derived from HSE06, and from the study of self-trapping (r2SCAN, with the carrier's self-interaction removed), with any spin-orbit correction run on Ca3WO6 (P21/c) finished: calculated band gap, with any spin-orbit shift, less the depth of the self-trapped hole's level = 2.46 eV